First-principles data

| Crystal | Symmetry | Case | Theory | Result |
|---|---|---|---|---|
| AlAs4Sb3 | #156 | cell parameters taken from In3AlAs4 | DFT-PBEsol | softest optical mode frequency at q = 0 (negative if unstable) -40.18 cm⁻¹ |
| AgGeIn2Sr | #107 | - | PET-MAD-S 1.6 (machine-learned potential) | elastic tensor component C44 24.83 GPa; Poisson's ratio (Voigt–Reuss–Hill average) 0.305 |
| ScSnTe | #129 | -1% biaxial strain parallel to (001) | DFT-r2SCAN | D(E) averaged from about 0.2 eV below to about 0.2 eV above EF 0.431 states/eV per atom; strain energy 2.545 meV per atom; average in-plane stress (tensile positive) -1.715 GPa |
| BaClO | #12 | - | PBEsol+D3 | K0 37 GPa |
| Pb4SSe2Te | #10 | +1.6% biaxial (001) strain at constant perpendicular cell length | DFT-r2SCAN | average nearest-neighbor distance ⟨dNN⟩ 3.110 Å; shortest S–X distance (X in the first shell) 3.088 Å; maximum first-shell bond length around sulfur 3.114 Å |
| MoNbTiZn | #99 | - | DFT-PBEsol | D(E) averaged from about 0.2 eV below to about 0.2 eV above EF 0.835 states/eV per atom; average vF 2.796 10⁵ m/s; Hill-averaged shear modulus GH 55.03 GPa; Hill-averaged Young's modulus 148.7 GPa; elastic tensor component C11 260.7 GPa; elastic tensor component C12 143.0 GPa |
| AlGaN2 | #123 | - | PET-MAD-S 1.6 (machine-learned potential) | atomic volume 8.8 Å3/atom |
| O4PtSr2 | #65 | - | DFT-HSE06 | theoretical band gap Eg 2.63 eV |
| BaSrCa2O2Se2 | P3m1 | - | r²SCAN+D3(BJ) | softest optical mode frequency at q = 0 (negative if unstable) 52.16 cm⁻¹; mean high-frequency relative permittivity 3.900; orientationally averaged refractive index in the long-wavelength limit 1.975; Δn (ne − no) -0.011 |
| Zn2SnGeO6 | R3 | - | DFT-PBEsol | elastic Debye temperature θD 410.7 K |
| AgLi | #227 | - | DFT-r2SCAN | total EPC strength λ 0.340; 300 K electron mean free path 13.17 nm |
| Sc3In2GaN6 | P3m1 | +2.25% shear strain between [1-100] and [0001] | r²SCAN+D3(BJ) | theoretical band gap Eg 1.61 eV |